Q: What does r2SCAN meta-GGA give for Sc2CoGa2 (space group C2/m)?
A: The bare plasma frequency ωpl is 2.31 eV, the RMS Fermi velocity is 2.66 ×10⁵ m/s, the λ × ρ0 is 27.4 ×10⁻¹⁶ Ω m², the minimum plasma frequency is 1.36 eV, the plasma frequency along the direction where it is highest is 3.31 eV and the ρλ product along the best axis is 14.6 ×10⁻¹⁶ Ω m².

Task: estimate the r2SCAN meta-GGA result for BaSrZnGe (space group F-43m).
Answer: bare plasma frequency ωpl 0.89 eV, RMS Fermi velocity 3.97 ×10⁵ m/s and λ × ρ0 267 ×10⁻¹⁶ Ω m²

Q: What does r2SCAN meta-GGA give for RuPdZnGa (space group Pmmm)?
A: The bare plasma frequency ωpl is 5.12 eV, the RMS Fermi velocity is 6.39 ×10⁵ m/s, the λ × ρ0 is 13.0 ×10⁻¹⁶ Ω m², the minimum plasma frequency is 4.07 eV, the plasma frequency along the direction where it is highest is 5.91 eV and the ρλ product along the best axis is 10.6 ×10⁻¹⁶ Ω m².

Q: What does r2SCAN meta-GGA give for ScV2Fe9 (space group R-3m)?
A: The bare plasma frequency ωpl is 2.97 eV, the RMS Fermi velocity is 2.74 ×10⁵ m/s, the λ × ρ0 is 21.0 ×10⁻¹⁶ Ω m², the minimum plasma frequency is 2.32 eV, the plasma frequency along the direction where it is highest is 3.24 eV and the ρλ product along the best axis is 18.1 ×10⁻¹⁶ Ω m².

Q: What does r2SCAN+rVV10 give for Ba2UTiS6 (space group C2/m)?
A: The bare plasma frequency ωpl is 0.75 eV, the RMS Fermi velocity is 1.25 ×10⁵ m/s, the λ × ρ0 is 123 ×10⁻¹⁶ Ω m², the minimum plasma frequency is 0.63 eV, the plasma frequency along the direction where it is highest is 0.86 eV and the ρλ product along the best axis is 105 ×10⁻¹⁶ Ω m².

Task: estimate the r2SCAN meta-GGA result for V5Fe6Ga (space group Immm).
Answer: bare plasma frequency ωpl 3.13 eV, RMS Fermi velocity 2.17 ×10⁵ m/s, λ × ρ0 12.3 ×10⁻¹⁶ Ω m², minimum plasma frequency 2.63 eV, plasma frequency along the direction where it is highest 3.50 eV and ρλ product along the best axis 10.9 ×10⁻¹⁶ Ω m²

Q: What does r2SCAN meta-GGA give for Ba3InTe2O9 (space group P-3m1)?
A: The bare plasma frequency ωpl is 2.60 eV, the RMS Fermi velocity is 4.59 ×10⁵ m/s, the λ × ρ0 is 36.9 ×10⁻¹⁶ Ω m², the minimum plasma frequency is 2.51 eV, the plasma frequency along the direction where it is highest is 2.64 eV and the ρλ product along the best axis is 34.8 ×10⁻¹⁶ Ω m².

Q: What does r2SCAN meta-GGA give for Y2Cu5Zn12 (space group R-3m)?
A: The bare plasma frequency ωpl is 4.64 eV, the RMS Fermi velocity is 6.04 ×10⁵ m/s, the λ × ρ0 is 14.9 ×10⁻¹⁶ Ω m², the minimum plasma frequency is 4.32 eV, the plasma frequency along the direction where it is highest is 5.21 eV and the ρλ product along the best axis is 11.8 ×10⁻¹⁶ Ω m².

Task: estimate the r2SCAN meta-GGA result for Zr7Ni10 (space group Cmce).
Answer: bare plasma frequency ωpl 1.80 eV, RMS Fermi velocity 1.67 ×10⁵ m/s, λ × ρ0 27.8 ×10⁻¹⁶ Ω m², minimum plasma frequency 1.79 eV, plasma frequency along the direction where it is highest 1.80 eV and ρλ product along the best axis 27.6 ×10⁻¹⁶ Ω m²

Task: estimate the r2SCAN meta-GGA result for SmPtGe (space group Pnma).
Answer: bare plasma frequency ωpl 3.72 eV, RMS Fermi velocity 4.77 ×10⁵ m/s, λ × ρ0 18.2 ×10⁻¹⁶ Ω m², minimum plasma frequency 3.11 eV, plasma frequency along the direction where it is highest 4.59 eV and ρλ product along the best axis 11.9 ×10⁻¹⁶ Ω m²

Q: What does r2SCAN meta-GGA give for NdMn2 (space group Ama2)?
A: The bare plasma frequency ωpl is 1.76 eV, the RMS Fermi velocity is 2.01 ×10⁵ m/s, the λ × ρ0 is 34.2 ×10⁻¹⁶ Ω m², the minimum plasma frequency is 1.53 eV, the plasma frequency along the direction where it is highest is 2.06 eV and the ρλ product along the best axis is 26.0 ×10⁻¹⁶ Ω m².

Task: estimate the r2SCAN meta-GGA result for Ca3PtCu (space group Pmmn).
Answer: bare plasma frequency ωpl 3.92 eV, RMS Fermi velocity 5.49 ×10⁵ m/s, λ × ρ0 18.4 ×10⁻¹⁶ Ω m², minimum plasma frequency 3.00 eV, plasma frequency along the direction where it is highest 4.69 eV and ρλ product along the best axis 13.3 ×10⁻¹⁶ Ω m²

Task: estimate the r2SCAN meta-GGA result for YbZnF4 (space group P2_1/c).
Answer: bare plasma frequency ωpl 0.06 eV, RMS Fermi velocity 0.04 ×10⁵ m/s, λ × ρ0 497 ×10⁻¹⁶ Ω m², minimum plasma frequency 0.05 eV, plasma frequency along the direction where it is highest 0.07 eV and ρλ product along the best axis 429 ×10⁻¹⁶ Ω m²

Task: estimate the r2SCAN meta-GGA result for Pt3Zn2 (space group P4/mmm).
Answer: bare plasma frequency ωpl 6.53 eV, RMS Fermi velocity 7.89 ×10⁵ m/s, λ × ρ0 9.69 ×10⁻¹⁶ Ω m², minimum plasma frequency 5.63 eV, plasma frequency along the direction where it is highest 6.93 eV and ρλ product along the best axis 8.36 ×10⁻¹⁶ Ω m²

Task: estimate the r2SCAN meta-GGA result for ordered BaMg1.5Zn0.5Sn2 (space group P-4m2).
Answer: bare plasma frequency ωpl 4.36 eV, RMS Fermi velocity 10.4 ×10⁵ m/s, λ × ρ0 31.0 ×10⁻¹⁶ Ω m², minimum plasma frequency 0.72 eV, plasma frequency along the direction where it is highest 5.32 eV and ρλ product along the best axis 21.2 ×10⁻¹⁶ Ω m²

Task: estimate the r2SCAN meta-GGA result for DyRh2Si2 (space group I4/mmm).
Answer: bare plasma frequency ωpl 4.39 eV, RMS Fermi velocity 5.31 ×10⁵ m/s, λ × ρ0 15.3 ×10⁻¹⁶ Ω m², minimum plasma frequency 3.81 eV, plasma frequency along the direction where it is highest 5.37 eV and ρλ product along the best axis 10.9 ×10⁻¹⁶ Ω m²

Task: estimate the r2SCAN meta-GGA result for HfRh2Sn2 (space group Pmmn).
Answer: bare plasma frequency ωpl 3.76 eV, RMS Fermi velocity 5.10 ×10⁵ m/s, λ × ρ0 18.7 ×10⁻¹⁶ Ω m², minimum plasma frequency 1.81 eV, plasma frequency along the direction where it is highest 4.51 eV and ρλ product along the best axis 13.1 ×10⁻¹⁶ Ω m²

Q: What does r2SCAN meta-GGA give for VRh4Zn2Ga (space group P4/mmm)?
A: The bare plasma frequency ωpl is 3.09 eV, the RMS Fermi velocity is 4.03 ×10⁵ m/s, the λ × ρ0 is 22.2 ×10⁻¹⁶ Ω m², the minimum plasma frequency is 2.90 eV, the plasma frequency along the direction where it is highest is 3.44 eV and the ρλ product along the best axis is 17.4 ×10⁻¹⁶ Ω m².

Task: estimate the r2SCAN meta-GGA result for Sc5Ir4In (space group P4/mmm).
Answer: bare plasma frequency ωpl 3.73 eV, RMS Fermi velocity 6.40 ×10⁵ m/s, λ × ρ0 24.1 ×10⁻¹⁶ Ω m², minimum plasma frequency 3.61 eV, plasma frequency along the direction where it is highest 3.95 eV and ρλ product along the best axis 20.0 ×10⁻¹⁶ Ω m²

Q: What does r2SCAN meta-GGA give for La2Ga3Ge (space group P-6m2)?
A: The bare plasma frequency ωpl is 4.00 eV, the RMS Fermi velocity is 5.96 ×10⁵ m/s, the λ × ρ0 is 19.1 ×10⁻¹⁶ Ω m², the minimum plasma frequency is 3.20 eV, the plasma frequency along the direction where it is highest is 4.35 eV and the ρλ product along the best axis is 16.5 ×10⁻¹⁶ Ω m².

Q: What does r2SCAN meta-GGA give for Zr4C3N (space group R-3m)?
A: The bare plasma frequency ωpl is 4.40 eV, the RMS Fermi velocity is 8.47 ×10⁵ m/s, the λ × ρ0 is 21.8 ×10⁻¹⁶ Ω m², the minimum plasma frequency is 3.24 eV, the plasma frequency along the direction where it is highest is 4.88 eV and the ρλ product along the best axis is 17.8 ×10⁻¹⁶ Ω m².

Task: estimate the r2SCAN+rVV10 result for Ta2CSe2 (space group R-3m).
Answer: bare plasma frequency ωpl 3.32 eV, RMS Fermi velocity 6.61 ×10⁵ m/s, λ × ρ0 30.9 ×10⁻¹⁶ Ω m², minimum plasma frequency 1.15 eV, plasma frequency along the direction where it is highest 3.98 eV and ρλ product along the best axis 21.5 ×10⁻¹⁶ Ω m²

Q: What does r2SCAN meta-GGA give for CaC2-type GdC2?
A: The bare plasma frequency ωpl is 5.96 eV, the RMS Fermi velocity is 8.76 ×10⁵ m/s, the λ × ρ0 is 12.5 ×10⁻¹⁶ Ω m², the minimum plasma frequency is 5.91 eV, the plasma frequency along the direction where it is highest is 6.04 eV and the ρλ product along the best axis is 12.0 ×10⁻¹⁶ Ω m².

Q: What does r2SCAN meta-GGA give for V6RhAs (space group Pm-3)?
A: The bare plasma frequency ωpl is 2.45 eV, the RMS Fermi velocity is 1.61 ×10⁵ m/s and the λ × ρ0 is 14.8 ×10⁻¹⁶ Ω m².

Task: estimate the r2SCAN meta-GGA result for ScNb4S8 (space group P6_3/mmc).
Answer: bare plasma frequency ωpl 1.91 eV, RMS Fermi velocity 2.64 ×10⁵ m/s, λ × ρ0 38.3 ×10⁻¹⁶ Ω m², minimum plasma frequency 0.79 eV, plasma frequency along the direction where it is highest 2.27 eV and ρλ product along the best axis 27.9 ×10⁻¹⁶ Ω m²

Task: estimate the r2SCAN meta-GGA result for Sc5Cu4Zn (space group P4/mmm).
Answer: bare plasma frequency ωpl 4.86 eV, RMS Fermi velocity 4.97 ×10⁵ m/s, λ × ρ0 10.7 ×10⁻¹⁶ Ω m², minimum plasma frequency 4.43 eV, plasma frequency along the direction where it is highest 5.06 eV and ρλ product along the best axis 9.76 ×10⁻¹⁶ Ω m²

Task: estimate the r2SCAN meta-GGA result for SrCrCuAs2 (space group I-4m2).
Answer: bare plasma frequency ωpl 2.99 eV, RMS Fermi velocity 4.35 ×10⁵ m/s, λ × ρ0 25.3 ×10⁻¹⁶ Ω m², minimum plasma frequency 2.51 eV, plasma frequency along the direction where it is highest 3.20 eV and ρλ product along the best axis 21.2 ×10⁻¹⁶ Ω m²

Q: What does r2SCAN meta-GGA give for Ba6RhAgAu2 (space group R3)?
A: The bare plasma frequency ωpl is 1.69 eV, the RMS Fermi velocity is 3.02 ×10⁵ m/s, the λ × ρ0 is 55.4 ×10⁻¹⁶ Ω m², the minimum plasma frequency is 1.50 eV, the plasma frequency along the direction where it is highest is 2.02 eV and the ρλ product along the best axis is 41.4 ×10⁻¹⁶ Ω m².

Q: What does r2SCAN meta-GGA give for Ca3IrCu (space group Pmmn)?
A: The bare plasma frequency ωpl is 2.87 eV, the RMS Fermi velocity is 4.97 ×10⁵ m/s, the λ × ρ0 is 31.3 ×10⁻¹⁶ Ω m², the minimum plasma frequency is 2.37 eV, the plasma frequency along the direction where it is highest is 3.39 eV and the ρλ product along the best axis is 22.7 ×10⁻¹⁶ Ω m².

Q: What does r2SCAN meta-GGA give for KPb2OsO6 (space group P21/c)?
A: The bare plasma frequency ωpl is 1.22 eV, the RMS Fermi velocity is 2.28 ×10⁵ m/s, the λ × ρ0 is 80.1 ×10⁻¹⁶ Ω m², the minimum plasma frequency is 1.05 eV, the plasma frequency along the direction where it is highest is 1.48 eV and the ρλ product along the best axis is 55.9 ×10⁻¹⁶ Ω m².

Task: estimate the r2SCAN meta-GGA result for AgSbSeS (space group P4/mmm).
Answer: bare plasma frequency ωpl 3.38 eV, RMS Fermi velocity 6.84 ×10⁵ m/s, λ × ρ0 31.8 ×10⁻¹⁶ Ω m², minimum plasma frequency 2.42 eV, plasma frequency along the direction where it is highest 3.77 eV and ρλ product along the best axis 25.8 ×10⁻¹⁶ Ω m²

Q: What does r2SCAN meta-GGA give for KPt5Ge2 (space group Immm)?
A: The bare plasma frequency ωpl is 4.36 eV, the RMS Fermi velocity is 5.72 ×10⁵ m/s, the λ × ρ0 is 16.9 ×10⁻¹⁶ Ω m², the minimum plasma frequency is 3.45 eV, the plasma frequency along the direction where it is highest is 5.36 eV and the ρλ product along the best axis is 11.8 ×10⁻¹⁶ Ω m².